Computed values

We ran r2SCAN+rVV10 on triclinic C19H24N4O2 (space group P1) and found that its V/N is 8.6 A^3/atom. When orthorhombic La5Sn2P2 (space group Cmce) is calculated with r2SCAN+rVV10, the ε_2 at 0.5 eV excluding the intraband (Drude) term is 48, the ε_2 at 0.75 eV excluding the intraband (Drude) term is 28, the ε_2 at 1 eV excluding the intraband (Drude) term is 17, the ε_2 at 1.25 eV excluding the intraband (Drude) term is 13, the ε_2 at 1.5 eV excluding the intraband (Drude) term is 12 and the ε_2 at 2 eV excluding the intraband (Drude) term is 12. When Y4C2SeS (space group P-6m2) is calculated with r²SCAN, the band gap pressure coefficient is -22.4 meV/GPa, the calculated V(dE_g/dV) is 2.40 eV, the calculated dE_g^dir/d ln V is 2.42 eV and the bulk modulus is 107 GPa. When monoclinic Ca8Zn2Ga (space group C2/m) is calculated with r²SCAN, the maximum ρλ over the transport axes is 46.7 ×10⁻¹⁶ Ω m² and the degree of spin polarization of the current is -85 %.